{"formula": "cubic perovskite BaSnO₃", "xc": "r2SCAN", "lattice constant a [Å]": 4.136, "density [g/cm³]": 7.138, "mean distance to the nearest neighbour [Å]": 2.239, "mean distance from O to its 2 nearest neighbours [Å]": 2.068, "measured": "a = 4.108 Å (cubic perovskite), density 7.24 g/cm³ (cubic, 298 K)"}
{"formula": "Co2AlSi", "sg": "Fm-3m", "xc": "r2SCAN", "lattice constant a [Å]": 5.570}
{"formula": "Cd4S3Se", "sg": "Pmmm", "xc": "r2SCAN", "lattice constant a [Å]": 3.901, "lattice constant b [Å]": 5.523, "lattice constant c [Å]": 7.807, "density [g/cm³]": 6.169, "mean distance to the nearest neighbour [Å]": 2.734, "mean distance from Cd to its 6 nearest neighbours [Å]": 2.760}
{"formula": "Ni₅SiSe₂", "case": "2D sheet", "xc": "r2SCAN", "lattice constant a [Å]": 3.556, "height between the outermost atoms [Å]": 6.316}
{"formula": "anti-ReO3 Cu₃N", "case": "As incorporated on the Cu sublattice, doped with 4.17% arsenic", "xc": "r2SCAN", "lattice constant a [Å]": 3.813, "mean distance from the doped site to its 2 nearest neighbours [Å]": 2.112, "change in volume per atom [%]": 1.995}
{"formula": "ZrVGe", "sg": "I4/mmm", "case": "Ti incorporated on the vanadium sublattice, site fraction 1/10", "xc": "r2SCAN", "lattice constant a [Å]": 3.741, "lattice constant c [Å]": 14.58, "mean distance from the doped site to its 8 nearest neighbours [Å]": 2.689, "change in volume per atom [%]": 0.743}
{"formula": "Mg2Si", "sg": "Pnma", "case": "Sn substituting for Mg (12-fold site), 1 in 16", "xc": "r2SCAN", "lattice constant a [Å]": 6.987, "lattice constant b [Å]": 4.206, "lattice constant c [Å]": 8.069, "mean distance from the doped site to its 12 nearest neighbours [Å]": 3.072, "change in volume per atom [%]": 1.071}
{"formula": "La₂FeZnC", "sg": "P4/mmm", "case": "Cd incorporated on the Zn sublattice, site fraction 1/6", "xc": "r2SCAN", "remark": "doubtful: the cells may be in different spin or electronic states, so their differences needn't come from the stated change", "lattice constant a [Å]": 5.396, "lattice constant c [Å]": 3.702, "mean distance from the doped site to its 8 nearest neighbours [Å]": 3.327, "change in volume per atom [%]": 3.138}
{"formula": "FeCo3", "sg": "I4/mmm", "xc": "PBEsol", "lattice constant a [Å]": 3.489, "lattice constant c [Å]": 13.98, "density [g/cm³]": 9.085, "mean distance to the nearest neighbour [Å]": 2.459, "shortest distance between two atoms [Å]": 2.458}
{"formula": "ordered Cd₀.₅Zn₀.₅S₀.₇₅Se₀.₂₅", "sg": "Amm2", "case": "Hg incorporated on the Zn sublattice, site fraction 1/8", "xc": "r2SCAN", "lattice constant a [Å]": 4.020, "lattice constant b [Å]": 8.092, "lattice constant c [Å]": 11.57, "mean distance from the doped site to its 4 nearest neighbours [Å]": 2.581, "change in volume per atom [%]": 1.728}
{"formula": "ZrTiN2", "sg": "P3m1", "case": "C substituting for N (site 2 of 6), 5.56% C", "xc": "r2SCAN", "lattice constant a [Å]": 3.136, "lattice constant c [Å]": 15.30, "mean distance from the doped site to its 6 nearest neighbours [Å]": 2.131, "change in volume per atom [%]": 0.402}
{"formula": "open-framework Si (Si24)", "case": "W substitutional (site 2 of 3), site fraction 1/36", "xc": "r2SCAN", "lattice constant a [Å]": 3.832, "lattice constant b [Å]": 10.73, "lattice constant c [Å]": 12.77, "mean distance from the doped site to its 4 nearest neighbours [Å]": 2.460, "change in volume per atom [%]": 0.779}